Formula; Space group; Theory; Remark; ω_max(Γ) [cm⁻¹]
ScO₂; C2/m; r2SCAN; without LO-TO splitting; 963
Hf2ON2; P1; HSE06; without LO-TO splitting; 804
La₃InTe₆; P2₁/m; r2SCAN+rVV10; without LO-TO splitting; 186
CuCdGaS₃; Cm; HSE06; without LO-TO splitting; 377